According to DFT (PBEsol), a random distribution of Nb on the Al sublattice of ruthenium monoaluminide (RuAl) (space group Pm-3m) (c = 11.8/100 per lattice site, or 24% relative to Al sites only) has a root-mean-square displacement of the atoms from their lattice sites of 0.05 Å and a largest principal strain against the perfect crystal at equal volume (in any cell, uncertain by up to 2 points) of 0.1 %.